First-principles data

rev-vdW-DF2 run on the reaction H2* → 2 H* on Mo(110) precovered with 1.8 CH2CHCH2 per nm², 1.12 nm² cell (remark: this method missed its lab check on clean surfaces' barriers) finished: barrier height from the adsorbed reactant to the transition state = 0.04 eV, activation barrier for the back reaction starting from separately adsorbed products = 1.14 eV, apparent activation energy relative to the gas-phase reactant = -0.35 eV, transition-state energy relative to that on the clean surface, both referenced to the gas phase = -0.02 eV
RPBE//rev-vdW-DF2 run on reaction Ni(iPr-amd)* → Ni(CH3CH(CH3)NC(CH2)NCH(CH3)CH3)* + H* on Ni/Si-terminated NiSi(111), iPr-amd: N,N'-diisopropylacetamidinate finished: barrier height from the adsorbed reactant to the transition state = 2.20 eV
r²SCAN+rVV10//rev-vdW-DF2 run on *CH3CH(CH3)CH3 → *CH3CH(CH2)CH3 + *H on the Al/Ir-terminated IrAl(110) facet (remark: the same calculation in rev-vdW-DF2 missed its lab check) finished: barrier height from the adsorbed reactant to the transition state = 0.67 eV, apparent activation energy relative to the gas-phase reactant = 0.10 eV
r²SCAN+rVV10//rev-vdW-DF2 run on elementary step CH3CO* → CH3* + CO* on Ru(0001) at an O precoverage of 13.8 nm⁻², 1.02 nm² cell (remark: the same calculation in rev-vdW-DF2 missed its lab check on clean surfaces' barriers; the layer rearranges into a higher form than its reference, and a lower one may exist) finished: barrier height from the adsorbed reactant to the transition state = 1.18 eV, activation barrier for the back reaction starting from separately adsorbed products = 0.80 eV, transition-state energy relative to that on the clean surface, both referenced to the gas phase = 1.80 eV
rev-vdW-DF2 run on CH2(ads) → CH(ads) + H(ads) on Si-terminated tetragonal MoSi2(112) (remark: this method missed its lab check) finished: barrier height from the adsorbed reactant to the transition state = 0.72 eV
RPBE//rev-vdW-DF2 run on reaction Cu(hfac)2* → Cu(CF3C(O)CC(CF3)O)(hfac)* + H* on Al-terminated θ-CuAl2(001) precovered with 2.7 CH3 per nm², 1.83 nm² cell, hfac: hexafluoroacetylacetonate (remark: the surface itself rearranges; it may split as it lands; the barrier may be too high, as the path starts above the reactants' lowest state) finished: barrier height from the adsorbed reactant to the transition state = 2.78 eV
rev-vdW-DF2 run on MoF5* → MoF4* + F* on the Si-terminated Mo3Si(110) surface (remark: this method missed its lab check; further bonds break past the saddle) finished: barrier height from the adsorbed reactant to the transition state = 0.21 eV, apparent activation energy relative to the gas-phase reactant = -2.69 eV
r²SCAN+rVV10//rev-vdW-DF2 run on the reaction TiCpN* → Ti(Cp)* + N* on N/Ti-terminated TiN(100) (remark: the same calculation in rev-vdW-DF2 missed its lab check) finished: barrier height from the adsorbed reactant to the transition state = 3.07 eV
rev-vdW-DF2 run on H2* dissociation into 2 H* on the Si-terminated (112) surface of tetragonal WSi2 (remark: this method missed its lab check) finished: barrier height from the adsorbed reactant to the transition state = 0.65 eV, apparent activation energy relative to the gas-phase reactant = 0.59 eV
RPBE//rev-vdW-DF2 run on reaction Ti(CH3)(Cp)* → Ti(CH3)* + (Cp)* on Si-terminated C54-TiSi2(111) finished: barrier height from the adsorbed reactant to the transition state = 1.31 eV
RPBE//rev-vdW-DF2 run on reaction Hf(N(CH3)2)4* → Hf(CH3NCH2)(N(CH3)2)3* + H* on Hf/N-terminated HfN(100) (remark: the program warned about an electronic state; the barrier may be too low, as DFT didn't follow the whole path) finished: barrier height from the adsorbed reactant to the transition state = 0.45 eV, apparent activation energy relative to the gas-phase reactant = 0.33 eV
RPBE//rev-vdW-DF2 run on the reaction Ta(NH2)F2* → TaF2* + NH2* on N-terminated ε-TaN(10-11) finished: barrier height from the adsorbed reactant to the transition state = 0.55 eV